{"compound": "molybdenum tungsten sulfide (MoW3S8)", "system": "sheet", "method": "revPBE", "remark": "doubtful: it includes the strain energy of another functional's geometry", "energy of mixing from WS2 and MoS2 as such sheets [meV/atom]": -1.277}
{"compound": "Mo3WS8", "system": "sheet", "method": "GFN1-xTB (tight binding)", "remark": "doubtful: the cell and its end members may not have kept one structure", "energy of mixing from WS2 and MoS2 as such sheets [meV/atom]": -3.984}